DFT results

At the DFT-LDA level, Cs2O [R-3m] (-1.5% uniaxial strain along [1-100]) shows a calculated energy gap of 0.43 eV. Experiment gives Cs2O (R-3m) a band gap of 2.0 eV (n-type).